Calculated properties

Zn3SeS2 (space group I-4m2) was studied in r2SCAN, where its net magnetic moment equals 0.0 μB/atom. Within r2SCAN+U, FeNi₇O₈ (space group No. 139) is found to have a net magnetic moment of 0.1 μB/atom. Within rev-vdW-DF2, Ga₃SbO₆F₂ (space group No. 163) is found to have a net magnetic moment of 0.0 μB/atom. Within r2SCAN, AcAs (space group Fm-3m) is found to have a net magnetic moment of 0.0 μB/atom. Ta₇IrNdK₇O₂₄ (space group No. 1) was studied in r2SCANh (remark: 4f moments left out), where its net magnetic moment equals 0.0 μB/atom. Within r2SCAN+rVV10, LaNaCO₄ (space group No. 62) is found to have a net magnetic moment of 0.0 μB/atom. Within HSE06+D3, Mo₁₃PdS₂₆ (space group No. 146) is found to have a net magnetic moment of 0.0 μB/atom. CaBa₃KB₃N₆ (space group No. 166) was studied in HSE06, where its net magnetic moment equals 0.0 μB/atom. Within r2SCAN, La8Ge5Se (space group I-4) is found to have a net magnetic moment of 0.0 μB/atom. Within r2SCAN, Rh₃Ni₂Ta₁₀ (space group No. 58) is found to have a net magnetic moment of 0.0 μB/atom. Zr₂Y₂O₆ClF (space group No. 160) was studied in r2SCAN+rVV10, where its net magnetic moment equals 0.0 μB/atom. Within r2SCAN, Sc4Hf3TaN8 (space group R-3m) is found to have a net magnetic moment of 0.0 μB/atom. Within r2SCAN+rVV10, Cd₉Te₇Se₂ (space group No. 36) is found to have a net magnetic moment of 0.0 μB/atom. GaCuPt₂ (space group No. 123) was studied in r2SCAN, where its net magnetic moment equals 0.0 μB/atom. Within rev-vdW-DF2, Sn₄Pt₃CuTe₄ (space group No. 1) is found to have a net magnetic moment of 0.0 μB/atom. SrPdO3 (space group Cmcm) was studied in r2SCAN, where its net magnetic moment equals 0.0 μB/atom.